First-principles data

hexagonal ordered W0.5Mo0.5Co3 (#187), (0001) plane strained biaxially by -1% by GGA-PBEsol -> unit cell dimension a 5.000 Å, unit cell dimension c 4.069 Å, theoretical density 11.94 g/cc, average distance from each atom to its closest neighbor 2.447 Å, d_min(W–first shell) 2.500 Å, longest W bond length in the first coordination shell 2.521 Å
tetragonal ZrHf2GeO8 (#115), 1.5 GPa by GGA-PBE -> unit cell dimension a 3.539 Å, unit cell dimension c 10.65 Å, theoretical density 8.075 g/cc, average distance from each atom to its closest neighbor 2.016 Å, average distance from the Ge site to its 4 nearest neighbors 1.978 Å
cubic InCu3 (#221) by GGA-PBEsol -> V/N 13.7 Å^3/atom
monoclinic Al2Sc3InN6 (#8) by GGA-PBEsol -> V/N 12.3 Å^3/atom